DFT results

Pb<sub>4</sub>Hf<sub>2</sub>Sb<sub>2</sub>O<sub>13</sub> (space group No. 44) by HSE -> calculated electronic band gap 2.45 eV
K3GaBi2 (space group Ibam) by r2SCAN+rVV10 shifted to the HSE06 gap -> calculated absorption onset energy minus bandgap 0.16 eV, photon energy hν at the 10 per micron onset of direct absorption 1.27 eV, α<sub>direct</sub> at λ = 589 nm 29 per μm, theoretical maximum power conversion efficiency of a 0.5 μm thick solar cell from direct absorption 16.8 %